Simulation summary

An O atom (bonded to 1 In and 2 Zn; 3.82 Å from the defect) at interstitial H (charge -1; as a hydroxyl; nearest metals Ga at 2.4 Å, Ga at 2.4 Å, Zn at 2.6 Å, Zn at 3.1 Å and Zn at 3.1 Å) in amorphous InGaZnO4 was studied in r²SCAN (remark: not checked against measurements; a learned potential made the glass; metals trap two of the electrons, and in HSE06 such forms are almost never as stable as charge +1; includes a lasting rearrangement of the glass; without the cell's charged background, about 0.2 eV higher per unit of positive charge; with the core hole its sign may differ), where its initial-state O 1s binding-energy shift (relative to its element's mean in the defect-free film) equals -0.61 eV and its initial-state O 1s binding-energy shift (relative to the same atom without the defect) equals 0.05 eV.